DFT results

RbEuIrH6 (rubidium europium iridium hydride) [F-43m] / r²SCAN / electron effective mass: 0.78 m0
La6Co2Au [Immm] / r²SCAN / total magnetic moment per atom: 0.00 μB per atom
Al2SnOCl6 [P2_1/c] / r2SCAN+rVV10 / ratio of bulk to shear moduli (K/G): 2.08 / P-wave velocity VP: 2.83 km/s / sound velocity vT (shear mode): 1.53 km/s / Debye sound velocity vD: 1.71 km/s / T_Debye: 172 K / minimum lattice contribution to the thermal conductivity: 0.37 W/m·K
Ba3Ni6V2O8(AsO4)4 [P1] / r2SCAN+U / total magnetic moment per atom: 0.00 μB per atom
C14H12CaN2O10 [P-1] / r2SCAN+rVV10 / cell volume per atom: 10.6 Å³/atom
Y2Au6In intermetallic [C2/m] / r²SCAN / Y 4d partial density of states at the Fermi level per eV per Y atom: 0.58 / Au 5d partial density of states at the Fermi level per eV per Au atom: 0.052 / In 5s partial density of states at the Fermi level per eV per In atom: 0.077 / In 5p partial density of states at the Fermi level per eV per In atom: 0.43
Ba3Ni4Ge4 [Immm] / r²SCAN / real part of the dielectric constant at a wavelength of 633 nm: -2.2 / imaginary permittivity ε″ at 633 nm: 12
Mg4Pt2Au3 intermetallic [C2/m] / r²SCAN / real part of the dielectric constant at a wavelength of 633 nm: -13 / imaginary permittivity ε″ at 633 nm: 13
Sc2S3 (scandium sulfide) [R-3c] / r2SCAN shifted to the HSE06 gap / no(589 nm): 2.86 / nc(589 nm): 2.87
Cs2CO3 [P6_3/mmc] / r²SCAN / first-neighbor distance r(C–O): 1.29 angstrom / first-neighbor distance r(Cs–O): 3.00 angstrom
3R-Lu2CCl2 / HSE06 / calculated electronic band gap: 1.70 eV
C14H10ClN3O3S [P-1] / r2SCAN+rVV10 shifted to the HSE06 gap / refractive index for 589 nm light polarised at an angle of 49° to the a-axis: 1.66 / n(589 nm) at 21° from the b axis: 2.01 / refractive index n for 589 nm light polarised at 42° to the c axis: 2.13
LaCdSnH (lanthanum cadmium tin hydride) [P4/nmm] / r²SCAN / plasma energy ħω_p: 1.35 eV / vF,rms: 4.92 ×10⁵ m/s / ρ0 × λ: 147 ×10⁻¹⁶ Ω m² / ωp,min: 1.13 eV / largest principal plasma frequency: 1.44 eV / ρ × λ (best axis): 138 ×10⁻¹⁶ Ω m²
Sc8Fe2Zn intermetallic [Imm2] / r²SCAN / Sc 3d partial density of states at the Fermi level per eV per Sc atom: 0.56 / Fe 3d partial density of states at the Fermi level per eV per Fe atom: 0.46 / Zn 3d partial density of states at the Fermi level per eV per Zn atom: 0.007
Ni2HTeO6 [P1] / r2SCAN+U / Ni 3d electron count per atom (filled states): 8.1 / Ni 3d-band center vs. VBM (occupied states): -3.05 eV / H 1s electron count per atom (filled states): 0.3 / H 1s-band center vs. VBM (occupied states): -6.82 eV / Te 5s electron count per atom (filled states): 0.7 / Te 5s-band center vs. VBM (occupied states): -9.88 eV
Hf4AsTe5 [C2/m] / r2SCAN+rVV10 / real part of the dielectric constant at a wavelength of 633 nm: 2.7 / imaginary permittivity ε″ at 633 nm: 18